First-principles data

When FeLi2I4 [Pnma] is calculated with r2SCAN+rVV10, the site magnetic moment (max.) is 3.44 μ_B, the μ0M is 0.00 T and the energy advantage of parallel spin alignment over the best alternative arrangement is -18 meV per magnetic atom.